Simulation summary

| formula | case | functional | remark | result |
|---|---|---|---|---|
| aqueous-phase scission of the gallium–phosphorus bond in Ga(OH)₂(H₂O)-PH₂ (a molecular model for GaP) by HBr | with 3 extra waters treated explicitly, 1 mol L⁻¹ preassembled etchant, metal first coordinates the incoming group | PBE0-D3(BJ)/SMD//B3LYP-D4 | this method missed its lab check; the vibrations don't confirm a saddle; includes the metal's uptake of water; the metal may hold too few waters | Gibbs free energy of the first transition state (Ga-Br bond formation) relative to the separated reactants at 25 °C -18.2 kJ/mol |
| aqueous cleavage of the Si-C bond of SiF3-CH=CH2 (a cluster model of a low-k film, as made or after a plasma) by HF | 3 extra explicit H2O, [etchant] = 1 M, associative pathway | PBE0-D3(BJ)/SMD//B3LYP-D4 | this method missed its lab check; in ωB97M-V/SMD it lies below a neighboring minimum, so is no barrier from that side | activation free energy ΔG‡ from the isolated reactants to TS1 at 25 °C (H transfer with formation of the Si-F bond) 35.1 kJ/mol |
| aq. H₂O₂ oxidation of GeF₃-SnH₃ (Ge-Sn bond, GeSn cluster model) | 1 M etchant, +3 explicit H2O, multi-step oxidation | ωB97M-V/SMD//B3LYP-D4 | this method missed its lab check; no saddle was found, so a constrained structure stands in for it | Gibbs free energy of the first transition state (Ge-O bond formation) relative to the separated reactants at 25 °C 33.4 kJ/mol |
| H₃O⁺-mediated Si–O bond hydrolysis in Si(CH₃)F₂–OSiH₃ (low-k SiCOH cluster model) in aqueous solution | 3 extra explicit H2O, [etchant] = 1 M, associative pathway | DLPNO-CCSD(T)/CBS//B3LYP-D4 plus ωB97M-V/SMD solvation | this method missed its lab check; in ωB97M-V/SMD it lies below a neighboring minimum, so is no barrier from that side; probably too high, as the hydronium must stay beside the bond | Gibbs free energy of the first transition state (Si-O bond formation) relative to the separated reactants at 25 °C 88.0 kJ/mol; Gibbs free energy change from the isolated reactants to the third transition state (coupled Si-O cleavage and H transfer) at 25 °C 92.4 kJ/mol |
| the aqueous cleavage of the Si-Si bond of SiF3-Si(SiH3)2GeH3 (a cluster model of SiGe) by HF2⁻ | 3 further explicit waters, etchant at 1 mol/L, associative path | r²SCAN-D4/SMD//B3LYP-D4 | this method missed its lab check; no saddle was found, so a constrained structure stands in for it | Gibbs free energy of the first transition state (Si-F bond formation) relative to the separated reactants at 25 °C 22.1 kJ/mol |
| aqueous cleavage of the Si-O bond of Si-OH at a bridgehead of the cage Si(OSiH2O)3SiH (a cluster model of SiO2) by acid hydrolysis with H3O⁺ | 3 extra explicit H2O, [etchant] = 1 M, associative pathway | LC-ωPBE-D3(BJ)/SMD//B3LYP-D4 | this method missed its lab check; in ωB97M-V/SMD it lies below a neighboring minimum, so is no barrier from that side; probably too high, as the hydronium must stay beside the bond | activation free energy ΔG‡ from the isolated reactants to TS1 at 25 °C (H transfer with formation of the Si-O bond) 79.3 kJ/mol; ΔG_TS2 (Si-O breaking + H transfer, T = 25 °C, relative to the free reactants) 81.4 kJ/mol |
| NH₃-facilitated water attack on cluster-modeled SiGe (GeH(SiH₃)(OH)-SiH₃) with Ge-Si bond rupture in an aqueous medium | 3 extra explicit H2O, [etchant] = 1 M, associative pathway | PBE0-D3(BJ)/SMD//B3LYP-D4 | this method missed its lab check; in ωB97M-V/SMD it lies below a neighboring minimum, so is no barrier from that side | activation free energy ΔG‡ from the isolated reactants to TS1 at 25 °C (H transfer with formation of the Ge-O bond) 41.8 kJ/mol |
| Si-Ge bond oxidation in an aqueous medium with HO₂⁻ as the oxidant (SiGe represented by a Si(OH)F₂-GeH₃ cluster) | 1 M etchant, +3 explicit H2O, multi-step oxidation | r²SCAN-D4/SMD//B3LYP-D4 | this method missed its lab check; no saddle was found, so a constrained structure stands in for it | Gibbs free energy of the first transition state (Si-O bond formation) relative to the separated reactants at 25 °C 6.6 kJ/mol |
| aqueous cleavage of the Ge-O bond of Ge(GeH3)3-OH (a cluster model of germanium) by OH⁻ | 3 extra explicit H2O, [etchant] = 1 M, associative pathway | PBE0-D3(BJ)/SMD//B3LYP-D4 | this method missed its lab check; no saddle was found, so a constrained structure stands in for it | Gibbs free energy of the first transition state (Ge-O bond formation) relative to the separated reactants at 25 °C 40.2 kJ/mol |
| Si–Si bond cleavage in the silicon cluster model SiF₃-SiH₃ by HF₂⁻ in the presence of NH₄⁺ in aqueous solution | explicit solvation by 3 extra waters, 1 molar etchant in preassociated form, associative channel | ωB97M-V/SMD//B3LYP-D4 | this method missed its lab check | activation free energy ΔG‡ from the isolated reactants to TS1 at 25 °C (H transfer with formation of the Si-F bond) 18.4 kJ/mol; ΔG for forming the first intermediate, an adduct, from the separate reactants at 25 °C -9.2 kJ/mol; ΔG(TS2, Si–F formation + H transfer) vs. separated reactants at 25 °C 10.1 kJ/mol; relative Gibbs energy of the adduct INT2 (25 °C, separated reactants as zero) -2.6 kJ/mol; Gibbs energy of the third transition state relative to the separated reactants (Si-Si breaks and H transfer, 25 °C) 48.8 kJ/mol; Gibbs free energy change from the separated reactants to the product complex at 25 °C -157.3 kJ/mol |
| aqueous cleavage of the Si-O bond of Si-OH at a corner of the cube Si8O12, whose other corners bear H (a cluster model of SiO2) by HF | 3 extra explicit H2O, [etchant] = 1 M, associative pathway | ωB97M-V/SMD//B3LYP-D4 | this method missed its lab check | ΔG_TS1 vs. isolated reactants (Si–F bond making plus 2 H transfers, T = 25 °C) 59.2 kJ/mol; ΔG for forming the first intermediate, an adduct, from the separate reactants at 25 °C 56.7 kJ/mol; free energy of the second transition state (2 hydrogen transfers) with respect to the isolated reactants at 25 °C 61.5 kJ/mol; relative Gibbs energy of the adduct INT2 (25 °C, separated reactants as zero) 45.2 kJ/mol; Gibbs free energy change from the separated reactants to the product complex at 25 °C 19.2 kJ/mol |
| aqueous-phase scission of the silicon–oxygen bond in Si(OH)F₂-OSiH₃ (a molecular model for SiO₂) by the F⁻ ion | 4 extra explicit H2O, [etchant] = 1 M, associative pathway | LC-ωPBE-D3(BJ)/SMD//B3LYP-D4 | this method missed its lab check; in ωB97M-V/SMD it lies below a neighboring minimum, so is no barrier from that side; the vibrations don't confirm a saddle | Gibbs free energy of the first transition state (Si-F bond formation) relative to the separated reactants at 25 °C 17.3 kJ/mol |
| the aqueous cleavage of the Si-O bond of Si(OH)3-OH by water | 2 further explicit waters, in pure water, associative path | DLPNO-CCSD(T)/CBS//B3LYP-D4 plus ωB97M-V/SMD solvation | this method missed its lab check; in ωB97M-V/SMD it lies below a neighboring minimum, so is no barrier from that side | ΔG_TS1 vs. isolated reactants (Si–O bond making plus 2 H transfers, T = 25 °C) 106.1 kJ/mol; ΔG(separated reactants → TS2) for Si–O bond cleavage with 2 transfers of H at 25 °C 106.7 kJ/mol |
| Si-Ge bond-breaking step in wet etching of SiGe (modeled by the SiH₂(GeH₃)-GeH₃ cluster) by liquid water | extra explicit H2O: 6, medium: pure water, mechanism: associative | ωB97M-V/C-PCM//B3LYP-D4 | this method missed its lab check; in ωB97M-V/SMD it lies below a neighboring minimum, so is no barrier from that side | ΔG_TS1 vs. isolated reactants (Si–O bond making plus 2 H transfers, T = 25 °C) 100.4 kJ/mol; TS3 Gibbs energy vs. free reactants (2 H transfers, 25 °C) 100.3 kJ/mol |
| NH₃-assisted hydrolysis of the Si–H bond in SiF₃-H in aqueous solution | 3 extra explicit H2O, [etchant] = 1 M, associative pathway | LC-ωPBE-D3(BJ)/SMD//B3LYP-D4 | this method missed its lab check; no saddle was found, so a constrained structure stands in for it; in ωB97M-V/SMD it lies below a neighboring minimum, so is no barrier from that side | ΔG_TS1 vs. isolated reactants (Si–O bond making plus 2 H transfers, T = 25 °C) 32.9 kJ/mol |
| the aqueous cleavage of the Si-Si bond of Si(OH)3-SiH2PH2 (a cluster model of phosphorus-doped silicon) by water | 3 further explicit waters, in pure water, associative path | DLPNO-CCSD(T)/CBS//B3LYP-D4 plus ωB97M-V/SMD solvation | this method missed its lab check; in ωB97M-V/SMD it lies below a neighboring minimum, so is no barrier from that side | Gibbs free energy of the first transition state (Si-O bond formation) relative to the separated reactants at 25 °C 59.3 kJ/mol; TS3 Gibbs energy vs. free reactants (2 H transfers, 25 °C) 78.4 kJ/mol |